Au₃Pd₂Cu₂Al₂ intermetallic [P3m1], uniaxial [0001] strain of +1.5% | DFT (PBEsol) | volume per atom: 14.9 Å3/atom